At the CCSD(T) on pairs of molecules (with Hartree-Fock, MP2 and D4 for the rest) level, NH4P [P2_1/c, No. 14] shows an E_latt from CCSD(T) of 48.6 kJ/mol.

According to CCSD(T) on pairs of molecules (with Hartree-Fock, MP2 and D4 for the rest), ClF3 [Pnma] has an E_latt from CCSD(T) of 48.1 kJ/mol.